Calculated properties

gas-phase electron-impact dissociative ionization SeCl₂ + e⁻ → Cl⁺ + SeCl + 2e⁻
functional: r2SCAN-D4//ωB97X-D3(BJ)
remark: not checked against measurements
thermochemical threshold energy at 0 K: 15.54 eV